DFT results

When the reaction ring-C6* → chain-C6* on Ir(111) (chain-C6: a chain of bare carbon atoms, ring-C6: a ring of bare carbon atoms) is calculated with RPBE//rev-vdW-DF2 (remark: not checked against measurements), the reaction energy E_rxn, non-interacting separate adsorbates is -0.14 eV. When the reaction RuO(C2H5)F3* → RuOF3* + C2H5* on Ru(0001) is calculated with rev-vdW-DF2 (remark: this method puts whole depositions too far uphill), the reaction energy E_rxn, non-interacting separate adsorbates is -0.16 eV. When CH3N(CH2)CH2* → CH3N(CH)CH2* + H* on Mo(110) is calculated with RPBE//rev-vdW-DF2 (remark: not checked against measurements), the reaction energy E_rxn, non-interacting separate adsorbates is -0.35 eV. We ran rev-vdW-DF2 on acetylacetonate release AlH(acac)* → AlH* + acac* on nickel (111) (acac: acetylacetonate) (remark: this method puts whole depositions too far uphill) and found that its reaction energy E_rxn, non-interacting separate adsorbates is 1.40 eV. When CH3C(CH)OH* ⟶ CH3C(CH)O* + H* at the Si-terminated (011) facet of RhSi (MnP structure type, lattice constants b < a < c) is calculated with rev-vdW-DF2 (remark: not checked against measurements), the reaction energy E_rxn, non-interacting separate adsorbates is -0.85 eV. We ran optB88-vdW//r2SCAN+rVV10 on the reaction [C5H7O2]* + Mo(PhEt)2 → [C5H7O2]Mo(PhEt)* + PhEt (Mo(PhEt)2 = bis(ethylbenzene)molybdenum) at a full inhibitor layer of acetylacetone (enol) (bound by Hacac → C5H7O2* + ½ H2; 2.7 per nm²) on W (110), bare (A = 1.48 nm² per cell) (remark: not checked against measurements) and found that its energy of the separated products relative to the separated reactants is 1.56 eV. We ran HSE06-D3(BJ)//r2SCAN+rVV10 on the etch step (*Si)GeCl3 → *SiCl + GeCl2(g) (GeCl2 leaving; once the site has reacted with 2 Cl2; Ge in place of the reacting Si atom) on (2×1) Si(100) with Cl on every dimer atom, one each (surface area of 1.18 nm² per cell) (remark: not checked against measurements; includes the strain of a crowded layer) and found that its reaction energy to the adsorbed products, before desorption is -0.73 eV. We ran rev-vdW-DF2 on the reaction H2* → 2 H* on Al/Ni-terminated NiAl(110) precovered with 8.5 Cl per nm² (in-plane cell area 0.94 nm²) (remark: not checked against measurements) and found that its reaction energy E_rxn, non-interacting separate adsorbates is 0.53 eV. When the reaction 2 Sb (top layer) → Sb2(g) + a dimer vacancy (desorption of a group V dimer) at the two atoms of one dimer (bare Sb and bare Sb) on clean Si(001)-2×1, strained by +3.0% in its plane, with its top layer of Sb (A = 2.51 nm² per surface cell) is calculated with HSE06-D3(BJ)//r2SCAN+rVV10 (remark: not checked against measurements; for the first to leave a perfect terrace), the reaction energy with products at infinite separation is 6.66 eV. We ran r2SCAN+rVV10 on the reaction BuSH → SBu* + H* (by S-H scission; BuSH = butanethiol) on a-HfO2 with 6.7 F/nm² (A = 1.19 nm² per cell) (remark: not checked against measurements; one patch of a glass that a learned potential made; the slab has a lower form) and found that its ΔE, separated reactants → adsorbed products is -0.60 eV. We ran ωB97M-V//r2SCAN+rVV10 on the reaction O-H* + HfCp2Cl2 → O-Hf(C5H5)Cl2* + CpH (HfCp2Cl2 = dichlorobis(cyclopentadienyl)hafnium) on methylated amorphous SiO2 with 2.8 Si-CH3/nm² and 1.4 OH/nm² (model of SiOCH) (A = 1.45 nm² per cell) (remark: not checked against measurements; one patch of a glass that a learned potential made; the slab may have a lower form) and found that its ΔE, separated reactants → adsorbed products is -0.85 eV, its energy of the separated products relative to the separated reactants is -0.44 eV, its overall reaction energy, separated reactants to separated products (annealed surface) is -0.56 eV and its product desorption energy is 0.42 eV. When CH3N(CH)CH2CN(CH)CH3* → CH3N(CH)CCH2* + CH3NCH* on Al/Co-terminated CoAl(110) is calculated with optB88-vdW//rev-vdW-DF2 (remark: not checked against measurements), the reaction energy E_rxn, non-interacting separate adsorbates is -0.99 eV.